Calculated properties

* β-trisilicon tetranitride, point defect Ga_{Si}, 1×10²⁰ cm⁻³ of defects in the -1 charge state, neglecting phonon-carrier scattering: HSE06 (partly with r2SCAN force constants) + T-matrix and Boltzmann transport (remark: the same calculation in r2SCAN missed its lab check on dopants that give free carriers; the defect's scattering is probably a little low; this method makes the pure crystal's conductivity far too high) 300 K lattice thermal conductivity k_⊥c 74.3 W/(m·K), κ_ph(300 K) along c 133 W/(m·K)
* amorphous mixed oxide of indium, gallium and zinc in the atomic proportions 3:1:2, O atom (bonded to 2 In and 2 Zn; 3.85 Å from the defect) at an O vacancy (charge +2; the missing O was bonded to 3 In; nearest metals In at 2.1 Å, In at 2.2 Å, In at 2.6 Å, In at 2.7 Å and Zn at 3.6 Å): HSE06 on r2SCAN geometries (remark: such values missed their lab check; a learned potential made the glass; the sign means little, as η is near 1) electric quadrupole coupling constant C_Q of the O-17 nucleus 2.10 MHz
* bare Ru(0001), reaction HfCp(NMe2)3 → C11H22HfN3* + H* (by C-H scission; HfCp(NMe2)3 = (cyclopentadienyl)tris(dimethylamido)hafnium) at a full inhibitor layer of pivalic acid (bound by tBuCOOH → C5H9O2* + ½ H2; 3.8 per nm²), 1.57 nm² cell, gas at 10 Pa: transition-state theory on rev-vdW-DF2//r2SCAN+rVV10 (remark: not checked against measurements; a product has no bond to the surface, and might desorb; assumes that the H is carried off; with estimated vibrations) log10 of the net rate per site in s⁻¹ at 150 °C, ignoring competing reactions -25.8, log10 of the net rate per site in s⁻¹ at 250 °C, ignoring competing reactions -22.2, log10 of the net rate per site in s⁻¹ at 350 °C, ignoring competing reactions -19.7
* monolayer SnS in the SnS-type structure, uniform polarization reversal at fixed lattice, at the transition state: r2SCAN+rVV10 (remark: not checked against measurements) closest Sn–S contact around 5-coordinate Sn 2.54 Å, d_max(Sn–S) for 5-coordinated Sn 3.23 Å
* bare Mo(110), reaction C6H17N2Si* + H2O → SiMe2(NMe2)2 + OH* at a full inhibitor layer of bis(dimethylamino)dimethylsilane (bound by SiMe2(NMe2)2 → SiC6H17N2* + ½ H2; 2.0 per nm²), 1.54 nm² cell: r2SCAN+rVV10 net Bader charge of the reacting C atom at the TS -1.22 e, net Bader charge of the reacting O atom at the TS -1.24 e, net Bader charge of the reacting H atom at the TS 0.49 e
* gaseous Al(CF3)Cl, name: chloro(trifluoromethyl)aluminium: ωB97X-D3(BJ) charge on the Al atom from Hirshfeld population analysis (HPA) 0.44 e, Hirshfeld (stockholder) charge of the trifluoromethyl moiety -0.24 e, charge on the Cl atom from Hirshfeld population analysis (HPA) -0.20 e, spin population (Hirshfeld) of the aluminum atom 0.77, Hirshfeld spin population on the CF3 ligand 0.15, spin population (Hirshfeld) of the chlorine atom 0.08
* SiOC(CH3)(CHC(CH3)(O)) on the (111) surface of iridium: rev-vdW-DF2 shortest O–Ir bond length between adsorbate and surface 2.10 Å, shortest C–Ir bond length between adsorbate and surface 2.17 Å, shortest Si–Ir bond length between adsorbate and surface 2.30 Å, max. C-C bond length (adsorbate) 1.52 Å, r_max(C–O), adsorbate-internal bonds 1.48 Å, d(O–Si) in the adsorbate 1.66 Å
* dissociative electron ionisation of an isolated SnBrI molecule into SnI⁺, atomic bromine and 2 outgoing electrons: ωB97M-V//ωB97X-D3(BJ) (remark: not checked against measurements) reaction threshold energy from thermochemistry at 0 K 10.21 eV
* single gas-phase pair of neutral Zn and Cd atoms, lowest-lying state found, measured from the free-atom dissociation limit: scalar-relativistic r2SCAN (remark: not checked against measurements) potential energy of interaction with the atoms 0.35 Å apart 6008.2 eV, potential energy of interaction with the atoms 0.4 Å apart 4191.1 eV, potential energy of interaction with the atoms 0.45 Å apart 3025.1 eV, potential energy of interaction with the atoms 0.5 Å apart 2162.5 eV, potential energy of interaction with the atoms 0.6 Å apart 1145.1 eV, potential energy of interaction with the atoms 0.7 Å apart 660.3 eV
* InAs:Si (F-43m, [Si] = 1.1×10²¹ cm⁻³, 6.25% of the As sublattice), periodic dopant array, charge state q = 0, cell fixed to the undoped r2SCAN+rVV10 lattice, no SOC: HSE06 on r2SCAN geometries (remark: not checked against measurements) hole–dopant scattering potential (rms matrix element × cell volume) for states 0.73 Å⁻¹ apart and 0.26 eV from the band edge 100 eV Å³
* distrontium nitride in No. 166, crystal structure from r2SCAN: DFT-PBEsol (remark: without dispersion, so weakly bound layers or chains may lie too far apart) ⟨v_F⟩ 4.72 ×10⁵ m/s
* 4H-SiC in P63mc, Rh on Si's site, 4H polytype, hexagonal (h) Si site, charge +1, no free-carrier scattering, 1e20 defects/cm³, 300 K, relaxation-time approximation: r2SCAN + T-matrix and Boltzmann transport (remark: this method missed its lab check on dopants that give free carriers; the defect's scattering is probably a little low) frequency below which phonons carry 50% of the heat 2.6 THz, MFP at the 50% point of the phonon thermal conductivity accumulation function 1200 nm